Simulation summary

When MnNbF6 (Fm-3m) is calculated with r2SCAN+U+rVV10, the crystal density is 3.20 g cm⁻³ and the energy above the convex hull of competing phases is 25 meV per atom. We ran r2SCAN+U on FeO2 (Fddd) and found that its crystal density is 4.16 g cm⁻³ and its energy above the convex hull of competing phases is 286 meV per atom. We ran r2SCAN+U on Mn(BF4)F (C2/c) and found that its crystal density is 2.72 g cm⁻³. When Li4CoCl6F (F-43m) is calculated with r2SCAN meta-GGA, the crystal density is 2.17 g cm⁻³, the energy above the convex hull of competing phases is 71 meV per atom and the cohesive energy of the solid is 3.43 eV/atom. We ran r2SCAN+rVV10 on Cs2WCl6 (I4/mmm) and found that its crystal density is 4.17 g cm⁻³, its energy above the convex hull of competing phases is -55 meV per atom and its cohesive energy of the solid is 3.76 eV/atom. When UO3 (P63/mmc) (spin-restricted) is calculated with r2SCAN+U, the crystal density is 10.91 g cm⁻³. Measurements on UO3 (orthorhombic) find a density of 7.29 g/cm³ (printed as relative density). When BaBe2P2 (I4/mmm) is calculated with r2SCAN meta-GGA, the crystal density is 3.99 g cm⁻³ and the cohesive energy of the solid is 4.14 eV/atom. We ran DFT (PBE) on CrPdAs (P4/nmm) and found that its crystal density is 8.20 g cm⁻³, its energy above the convex hull of competing phases is 125 meV per atom, its cohesive energy of the solid is 3.73 eV/atom and its DOS at the Fermi level is 0.17 per eV per atom. When CsRbK4P2 (R-3m) is calculated with r2SCAN+rVV10, the crystal density is 2.85 g cm⁻³ and the cohesive energy of the solid is 1.90 eV/atom. When KCr2H5 (Imm2) is calculated with r2SCAN meta-GGA, the crystal density is 2.63 g cm⁻³, the cohesive energy of the solid is 2.26 eV/atom and the DOS at the Fermi level is 0.277 per eV per atom. When NaScTi2O6 (R-3) is calculated with r2SCAN meta-GGA, the crystal density is 3.77 g cm⁻³, the energy above the convex hull of competing phases is 17 meV per atom and the cohesive energy of the solid is 6.42 eV/atom. We ran r2SCAN meta-GGA on Ca3BeTiN4 (C2) and found that its crystal density is 3.30 g cm⁻³, its energy above the convex hull of competing phases is 68 meV per atom and its cohesive energy of the solid is 5.09 eV/atom.